Calculated properties

crystal, case, method, remark, result
boron ingress at the stepped (211) face of iridium, "B coverage 1.4 × 10¹⁴ cm⁻², on-surface → subsurface (to 2.15 Å depth), lowest-energy site for each", rev-vdW-DF2 + harmonic transition-state theory, not checked against measurements; the saddle leads to a state with a displaced host atom, log10 k (k in s⁻¹) at 200 °C -5.6; log10 k (k in s⁻¹) at 300 °C -2.3; log10 k (k in s⁻¹) at 400 °C 0.0
O interstitial defect near the Al₂O₃–GaN(0001) interface, "0.0 Å into the GaN from interface 2, the N face, (000-1), of GaN against Al2O3, bonded to 3 Ga at charge +2, bonded to 3 Al at charge -2", TASK, one site in one model; a metastable level in HSE06; includes a wider rearrangement of the stack; the defect moves or rebonds away from this site; its depth differs with its charge; the same calculation in HSE06 missed its lab check, thermodynamic charge transition level ε(+2/+1) referenced to the GaN valence band maximum 1.44 eV; thermodynamic charge transition level ε(+1/0) referenced to the GaN valence band maximum 0.60 eV
"indium gallium oxide (amorphous, 2 In per 1 Ga)", "Ga atom (bonded to 5 O; 2.90 Å from the defect) at an O vacancy (charge +2; the missing O was bonded to 2 In and 1 Ga; nearest metals Ga at 2.0 Å, In at 2.3 Å, In at 2.6 Å, Ga at 2.9 Å and Ga at 3.7 Å)", r²SCAN, "not checked against measurements; a learned potential made the glass; without the cell's charged background, about 0.2 eV higher per unit of positive charge; with the core hole its sign may differ", initial-state Ga 1s core-level binding energy shift relative to the Ga average in the defect-free film 0.22 eV; initial-state chemical shift of the Ga 1s XPS binding energy from the same atom's defect-free value 0.08 eV
added Be atom in a-Ti₃₅Al₁₅N₅₀, "relaxed from the largest voids, site-averaged", RPBE on r2SCAN geometries, the same calculation in r2SCAN missed its lab check; a learned potential made the glass; the glass settled further at some sites; other atoms move most in some hops; single hops understate the barrier to diffusion, "min Em (single hop) 0.78 eV; E_sol at the saddle point of the easiest hop, referenced to bulk Be 0.86 eV"
"Gd-doped layered hexagonal GaN (33.3% of cation sites, layers held flat)", "on a wurtzite-phase (0001) template at +3% epitaxial strain, single quasirandom Ga₃₂Gd₁₆N₄₈ supercell", HSE06 on r2SCAN+rVV10 geometries, not checked against measurements; 4f levels left out, "ΔEv (Ev minus that of the wurtzite film, anion-referenced) 0.45 eV; anion-aligned CBM shift from the wurtzite film 0.11 eV"
SiO2 on Si(001) (model 2), "Si dangling bond (backed by three Si, a centre of the Pb family) with added F near the interface, 1.3 Å into the Si from interface 2", HSE06, "one site in one model; the site was built around H, so may be tight; a lower structure may be missing; not checked against measurements", "ΔE_pass (molecular F₂ reference, EF at Si midgap, negative if exothermic) -4.61 eV; passivation energy with HF, releasing 1/2 H₂ (negative if exothermic, Fermi level at Si midgap) -1.70 eV"
"In-Ga-Zn oxide (amorphous, 4:2:3 metal atomic ratio)", "O atom (bonded to 2 In and 2 Zn; 3.08 Å from the defect) at an O vacancy with one H 3.5 Å away (charge -1; as H on metal; the missing O was bonded to 3 In and 1 Zn; the metals nearest to the vacant site are In at 1.9 Å, In at 2.2 Å, In at 2.2 Å, In at 2.4 Å and Zn at 2.9 Å)", LAK on r2SCAN geometries, "such values missed their lab check; a learned potential made the glass; it may ionize in a larger cell; metals trap two of the electrons, and in HSE06 such forms are almost never as stable as charge +1", ¹⁷O quadrupolar coupling constant C_Q 2.92 MHz
solid Cr(C12H18)(CO)3 (C12H18 has SMILES Cc1c(C)c(C)c(C)c(C)c1C), "molecular crystal, orthorhombic, Pbca, Z = 8", rev-vdW-DF2, -, calculated density 1.472 g/cm^3; smallest unit cell dimension 13.165 Å; second-largest lattice constant 13.551 Å; largest lattice constant 15.091 Å; lowest zone-centre optical phonon wavenumber 24 cm^-1